r²SCAN gives SnSi9 (space group I-4) a directionally averaged hole effective mass (harmonic mean) of 0.212 m0. r²SCAN gives VMn2O4 (space group C2/m) (remark: not the ground state) a directionally averaged hole effective mass (harmonic mean) of 1.229 m0, a VRH shear modulus G of 36.80 GPa, an aggregate Young's modulus Y (VRH) of 102.3 GPa, a maximum local spin moment of 4.034 μB, a VRH Poisson's ratio of 0.390 and a vL (polycrystal) of 6.784 km/s. r²SCAN gives Cd2PbSe2S2 (space group Fmm2) a directionally averaged hole effective mass (harmonic mean) of 0.447 m0. GGA-PBEsol gives NbLaSr2O6 (space group C2/m) a directionally averaged hole effective mass (harmonic mean) of 3.201 m0, a VRH shear modulus G of 46.23 GPa, an aggregate Young's modulus Y (VRH) of 124.1 GPa, a VRH Poisson's ratio of 0.342 and a vL (polycrystal) of 5.864 km/s. LDA gives Cd2Mg5Se7 (space group R3m) a directionally averaged hole effective mass (harmonic mean) of 0.435 m0. vdW-DF-cx gives Mg2ZrO4 (space group Pbam) a directionally averaged hole effective mass (harmonic mean) of 0.914 m0. r²SCAN predicts that SrBaCsO6I (space group R3) (remark: doubtful) has a directionally averaged hole effective mass (harmonic mean) of 3.142 m0. r2SCAN+SOC predicts that GaCuBeTe3 (space group Cm) has a directionally averaged hole effective mass (harmonic mean) of 0.221 m0. AM05 gives CaH4O2BrCl (space group Cm) a directionally averaged hole effective mass (harmonic mean) of 1.745 m0. TASK predicts that HgSr3F8 (space group Pm-3m) has a directionally averaged hole effective mass (harmonic mean) of 3.514 m0. GGA-PBEsol predicts that RaSe2 (space group C2/c) (remark: doubtful) has a directionally averaged hole effective mass (harmonic mean) of 1.267 m0. r2SCAN+rVV10 predicts that Pb4O2F2IBr (space group Cmm2) has a directionally averaged hole effective mass (harmonic mean) of 1.263 m0. r2SCAN+D3(BJ) predicts that GaY2Sc3N6 (space group P-6m2) has a directionally averaged hole effective mass (harmonic mean) of 0.377 m0. r²SCAN predicts that Al2Ga2P3Sb (space group R3m) has a directionally averaged hole effective mass (harmonic mean) of 0.273 m0. WC gives Ba2ZnAsP (space group Ima2) (remark: doubtful) a directionally averaged hole effective mass (harmonic mean) of 0.446 m0. LDA predicts that CsHI2 (space group I4/mcm) has a directionally averaged hole effective mass (harmonic mean) of 0.878 m0. r²SCAN predicts that Al2In5As5P2 (space group R3m) has a directionally averaged hole effective mass (harmonic mean) of 0.148 m0. GGA-PBEsol gives Al2SrPo4 (space group I422) a directionally averaged hole effective mass (harmonic mean) of 0.163 m0. r2SCAN+rVV10 gives NiSiS3 (space group C2/m) (remark: doubtful) a directionally averaged hole effective mass (harmonic mean) of 1.993 m0. r²SCAN gives ZnV2O6 (space group Amm2) (remark: doubtful) a directionally averaged hole effective mass (harmonic mean) of 1.727 m0. r2SCAN+D3(BJ) gives BiSb3Se6 (space group Cm) a directionally averaged hole effective mass (harmonic mean) of 0.456 m0, a VRH shear modulus G of 15.40 GPa, an aggregate Young's modulus Y (VRH) of 39.34 GPa and a VRH Poisson's ratio of 0.277. LDA gives CuSr2O2I (space group R-3m) (remark: doubtful) a directionally averaged hole effective mass (harmonic mean) of 7.337 m0. r²SCAN gives Zn2Cd3SeS3Te (space group Cm) a directionally averaged hole effective mass (harmonic mean) of 0.548 m0, a maximum zone-centre vibrational frequency of the computational cell of 313.1 1/cm and an energy relative to the composition-weighted average of Cd3Zn2Se4Te and Cd3Zn2S4Te in their Imm2 forms of 0.478 meV/atom. LDA gives KCsSe (space group P4/nmm) a directionally averaged hole effective mass (harmonic mean) of 1.572 m0. r²SCAN predicts that TiCu2Ag2Te4 (space group I-42m) has a directionally averaged hole effective mass (harmonic mean) of 0.561 m0. r2SCAN+SOC gives In2S2Se (space group Cc) a directionally averaged hole effective mass (harmonic mean) of 0.698 m0. TASK predicts that Ag2CaSeTe (space group P3m1) has a directionally averaged hole effective mass (harmonic mean) of 0.439 m0. r2SCAN+D3(BJ) gives ordered SiSe1.5S0.5 (space group P21) a directionally averaged hole effective mass (harmonic mean) of 1.292 m0, a maximum zone-centre vibrational frequency of the computational cell of 525.9 1/cm and an energy relative to the composition-weighted average of SiS2 and SiSe2 in their P21/c forms of 3.006 meV/atom. r2SCAN+SOC gives Mg4ZnS3Se2 (space group R3m) a directionally averaged hole effective mass (harmonic mean) of 0.476 m0. AM05 gives Cd2Zn2S3Se (space group Pm) a directionally averaged hole effective mass (harmonic mean) of 0.343 m0. LDA+U gives zinc chromate (space group P2/c) (remark: doubtful) a directionally averaged hole effective mass (harmonic mean) of 1.042 m0. HSE06 predicts that AuAgCs2Te2 (space group P-6m2) (remark: doubtful: the gap is so narrow that the bands may be inverted) has a directionally averaged hole effective mass (harmonic mean) of 0.054 m0.